GGA-PBEsol gives Mn_3/TiN(100) (clean surface) (non-reacted adsorption configuration) (remark: the same calculation in r2SCAN+rVV10 missed its lab check; its magnetic state differs between methods) an energy of the heaped or upright form less the flat-lying form of 0.15 eV.
r2SCAN+rVV10 predicts that a supported Rh cluster of 5 atoms on α-SiO2(101) (cristobalite) with 4.9 single SiOH/nm² (non-reacted adsorption configuration) (remark: this method missed its lab check; may include a change of the surface itself; rests on an intact structure that is metastable against reacting with the surface) has an energy of the heaped or upright form less the flat-lying form of -1.03 eV.